Computed values

According to DFT-r2SCAN, the (110) surface of Ba2Zn (I4/mmm, #139) (11.5 Å thin film) has a mean distance to the nearest neighbour of 3.367 Å, a distance between the film's outermost nuclei of 8.790 Å and a shortest distance between two atoms of 3.357 Å.

According to optB88-vdW, a strontium-on-barium substitution (Sr_{Ba}) in LiBaP (P-6m2, #187) (1 out of 8) (remark: doubtful: it includes the strain energy of another functional's geometry) has a substitution energy of 0.05 eV.

According to MEAM (force field), FeCo3Ni12 (P4/mmm, #123) has a shear modulus (Hill average) of 93.11 GPa, a Young's modulus (Hill average) of 240.6 GPa, an elastic constant C11 of 272.5 GPa, an elastic constant C12 of 153.7 GPa, an elastic constant C13 of 152.3 GPa and an elastic constant C33 of 275.0 GPa.

At the DFT-r2SCAN level, an yttrium-on-palladium substitution (Y_{Pd}) in pyrite-type PdN2 (doped with 25% yttrium) (remark: doubtful) shows a lattice constant a of 5.105 Å, a mean distance from the doped site to its 6 nearest neighbours of 2.356 Å and a change in volume per atom of 4.233 %.

According to PET-MAD-S 1.6 (machine-learned potential), an aluminum-on-tin substitution (Al_{Sn}) in Ti3Sn (Pm-3m, #221) (1 out of 8) has a substitution energy of 0.17 eV.

According to DFT-PBEsol, La3Ga3Ge (Imm2) has a formation energy of -0.71 eV/atom.

At the MACE-MPA-0 (machine-learned potential) level, Ti8Ir2AgAu (I4/mmm, #139) shows a transverse speed of sound in a polycrystal of 2.675 km/s and an elastic Debye temperature of 352.0 K.

At the DFT-HSE06 level, a neutral rubidium self-interstitial (Rb_{i}) in CsRbPdS2 (Imm2, #44) (supercell size: 35 atoms, reference: pure elements) (remark: doubtful: it includes the strain energy of another functional's geometry) shows a formation energy of 2.21 eV.

According to DFT (LDA), a gallium-on-silicon substitution (Ga_{Si}) in Cu2MnSiSe4 (Pmn21, #31) (1 out of 4) (remark: doubtful: it includes the strain energy of another functional's geometry) has a substitution energy of -0.39 eV.

According to DFT-PBEsol, ordered Li4OBr0.5Cl1.5 (Amm2, #38) has an energy of mixing from Li4OBr2 and Li4OCl2 in the I4/mmm structure of 3.998 meV/atom.

According to PBEsol+DMFT, a vanadium-on-hafnium substitution in HfFe4Al (F-43m, #216) (1 out of 4) has a largest lasting moment of a d shell in the paramagnet of 1.108 μB and a largest instantaneous moment of a d shell of 2.055 μB.

According to r2SCAN+D3(BJ)-ATM, As substituting for S (site 1 of 7) in Mg2Zn6S7Se (Pm) (1 in 14) (remark: doubtful) has a net spin moment of the cell of 0.333 μB and a largest spin moment on one atom of 0.125 μB.

According to DFT-HSE06, the (100) surface of ZrRhCuSi2 (I-4m2, #119) (3.7 Å thin film) has a calculated band gap of 0.00 eV.

At the PET-MAD-S 1.6 (machine-learned potential) level, the (100) surface of TiTa2W2Mo4 (C2/m) (12.8 Å film) shows a surface energy of 3.35 J/m2.

At the SevenNet-0 (machine-learned potential) level, MgCdCuZn3O6 (P3) shows a bulk modulus of 123 GPa.

At the r2SCAN+D3(BJ) level, a 2D sheet of ordered In0.75Ga0.25Te0.125Se0.875 (Cm, #8) (2 monolayers) shows a cleavage energy of 0.27 J/m2.

According to HISS, the (11-20) surface of RbHgTlCl6 (P312, #149) (10.2 Å thin film) has a calculated smallest direct gap of 3.938 eV.

At the GAM level, CoVS3 (P21/m) shows a density of states within about 0.2 eV of the Fermi level of 0.531 states/eV per atom.

According to rMS-RPBEl, a (110) film of MgRu2Al3 (about 9 Å thick (on the ordered crystal's own axes), with Ga for the outermost Al) has a calculated band gap of 0.00 eV.

At the DFT-HSE06 level, Mn4AlC2As (P-6m2, #187) (remark: doubtful: it includes the strain energy of another functional's geometry) shows a formation energy of 0.30 eV/atom.

At the DFT-r2SCAN level, a neutral Ag vacancy in Au7Ag2 (P-31m) (27-atom cell, Au-rich) shows a formation energy of 0.53 eV.

According to HISS, the (010) surface of TiVO4 (P21/m, #11) (7.3 Å thin film) has an electron affinity of 4.22 eV.

At the DFT-HSE06 level, a neutral Zn vacancy (site 2 of 5) in Cd2Zn5S6Te (R3m) (42-atom cell) (remark: doubtful: the moment doesn't fit the electron count, so bands are partly filled on this k-mesh) shows a calculated widest gap near the Fermi level of 1.185 eV, a calculated gap between filled and empty levels of 0.000 eV, a net spin moment of the cell of 1 μB and a largest spin moment on one atom of 0.388 μB.

According to DFT-r2SCAN, a neutral vacancy on the indium sublattice (V_{In}) (site 1 of 5) in In5N2As2Sb (Cm, #8) (supercell size: 30 atoms, reference: pure elements) (remark: doubtful: it includes the strain energy of another functional's geometry) has a formation energy of 2.77 eV.

According to DFT-r2SCAN, the (010) surface of Ag2HgGeS3Se (Cm, #8) (7.9 Å thin film) has an electron affinity of 4.46 eV.

At the HISS level, a 2D sheet of CrPd2O6 (C2/m, #12) (3 monolayers) shows a magnetic moment of 0.22 μB/atom.

According to r2SCAN+SOC, a gold-on-titanium substitution (Au_{Ti}) in TiPt8 (I4/mmm, #139) (doped with 20% gold) has a density of states within about 0.4 eV of the Fermi level of 0.904 states/eV per atom.

According to DFT-HSE06, a neutral Ba vacancy (13-fold site) in Ba4GaO (Pmn21) (24-atom cell, from the pure elements) (remark: doubtful: it includes the strain energy of another functional's geometry) has a formation energy of 0.28 eV.

According to DFT-PBEsol, a neutral vacancy on the germanium sublattice (V_{Ge}) in TaCuGe (Pnma, #62) (24-site supercell) has a density of states within about 0.4 eV of the Fermi level of 0.376 states/eV per atom.

According to BEEF-vdW, the (100) surface of RbLiZnO2 (C2/m, #12) (14.3 Å thin film) has an ionization potential of 3.26 eV.

According to DFT-HSE06, Hf substituting for Y in a sheet of YI3 (1 in 8) has an electron affinity of 3.33 eV.

At the SOGGA level, AgNi2AsO6 (R3) shows a calculated gap between filled and empty levels of 0.000 eV.